* CsNiGe4As6Te18 (space group #164): r2SCAN+rVV10 formation energy per atom -0.04 eV/atom
* ordered Cs0.75Na2.25BO3 (space group #1): r²SCAN formation energy per atom -2.11 eV/atom